{"formula": "Co impurity in the coherent twin boundary (Σ3 [1-10](111) symmetric tilt) of FCC Cu", "case": "1.51 solute atoms/nm²", "xc": "DFT (r2SCAN)", "remark": "this method missed its lab check; the solute's site lies off the boundary plane", "segregation energy from its most stable site in bulk Cu (negative if bound) (most stable site) [eV]": 0.01}